First-principles data

the reaction cyclo[CH2CH2CH2CH2CH2]* → cyclo[CH2CH2CH2CH2CH]* + H* on Mo(321) | optB88-vdW//rev-vdW-DF2 (remark: not checked against measurements) | reaction energy for separately adsorbed reactants and products -0.97 eV
CCCHO* + O* -> CCCO* + OH* on Ru (10-15) | rev-vdW-DF2 (remark: not checked against measurements) | reaction energy for separately adsorbed reactants and products 0.27 eV